DFT results

Formula	Space group	System	Functional	Total spin moment m_s of the cell [μ_B]	Largest local spin magnetic moment μ_spin [μ_B]
KMnO2	Pnma	neutral K vacancy, 32-atom cell	vdW-DF-cx	1	3.498
KAuF4	#140	Se-for-F substitution (SeF), sublattice concentration 1/16	DFT-PBEsol	1	0.489